Computed values

According to HISS, Bi2 Ca1 Tl2 (Cmcm) (remark: doubtful: it relaxed to a cell whose proportions differ from the given one's by over 8%) has a calculated band gap of 0.00 eV.

According to rVV10, GaSF (P3m1) (at 2 GPa) has a calculated band gap of 2.84 eV.